Simulation summary

[GGA-PBEsol] SnGeO4 (Cmmm): atomic volume = 11.0 Å3/atom